Crystal; Symmetry; System; Method; Remark; Result
Ga4NP2As; #25; S at the As position, 1-in-4 replacement; r2SCAN meta-GGA; -; "calculated widest gap near the Fermi level 0.585 eV; calculated gap between filled and empty levels 0.000 eV"
SrB2PbO6; #148; -; DD-RSH-CAM; doubtful; calculated widest gap near the Fermi level 5.342 eV
ScGaAl4N6; #156; -; B1WC; -; "calculated widest gap near the Fermi level 3.935 eV; calculated gap between filled and empty levels 3.935 eV"
CsFeCl4; #62; neutral Cl self-interstitial, 24-site supercell; HSE06 hybrid DFT; -; "calculated widest gap near the Fermi level 1.531 eV; calculated gap between filled and empty levels 1.531 eV; net spin moment of the cell 19 μB; largest spin moment on one atom 3.896 μB"
CdZn5SeTe5; #156; neutral O interstitial, 48-site supercell; MN12-SX; -; "calculated widest gap near the Fermi level 1.825 eV; calculated gap between filled and empty levels 1.825 eV"
CdI2-type SiS2; P-3m1; -; r2SCAN+D3(BJ); -; "calculated widest gap near the Fermi level 1.730 eV; calculated gap between filled and empty levels 1.730 eV"
BaSr2Ti3O9; #123; -; GGA-PBEsol; -; "calculated widest gap near the Fermi level 1.792 eV; calculated gap between filled and empty levels 1.792 eV"
FrKCl2; #166; neutral K self-interstitial, 28-site supercell; r2SCAN meta-GGA; -; "calculated widest gap near the Fermi level 4.912 eV; calculated gap between filled and empty levels 0.000 eV"
Ge8SSe3Te4; #6; -; HSE06 hybrid DFT; -; "calculated widest gap near the Fermi level 0.833 eV; calculated gap between filled and empty levels 0.833 eV"
WMo3S2Se6; #25; vanadium at the Mo position (site 2 of 3), 1-in-6 replacement; HSE06 hybrid DFT; -; "calculated widest gap near the Fermi level 0.911 eV; calculated gap between filled and empty levels 0.000 eV"
TaNbV2O10; P1; neutral O vacancy (site 8 of 10), 28-atom cell; r2SCAN meta-GGA; doubtful; calculated widest gap near the Fermi level 1.253 eV
Rb4Au2SbBi; #38; Mn at the Au position, 1-in-8 replacement; HSE06 hybrid DFT; -; "calculated widest gap near the Fermi level 0.699 eV; calculated gap between filled and empty levels 0.327 eV; net spin moment of the cell 4 μB; largest spin moment on one atom 4.215 μB"